Computed values

Formula; Space group; Case; Method; Density of states N(E) averaged over approximately E_F ± 0.2 eV [states/eV per atom]
orthorhombic In3Al2NAs4; Imm2; -; DFT (PBEsol); 0.029
trigonal TiPt2S2Se4; P3m1; at p = 4 GPa; rVV10; 0.306